Simulation summary

α-quartz silica, boron-nitrogen pair (B_Si–N_O), charge 0, spin 1, about C1 symmetry, nucleus: O with 2 Si at 1.59 to 1.62 Å, 2.73 Å from the atom with the most spin; DD-PBE0 on HSE06 geometries (remark: the ground state is unsure; HSE06, which gave the structure, may spread the hole too far); ¹⁷O hyperfine coupling (A_xx + A_yy + A_zz)/3: -1.28 MHz; oxygen-17 anisotropic hyperfine constant b, defined by A∥ = a + 2b: -2.15 MHz; oxygen-17 quadrupole coupling constant (QCC): -5.53 MHz; Voronoi spin population of the atom: 0.023 electrons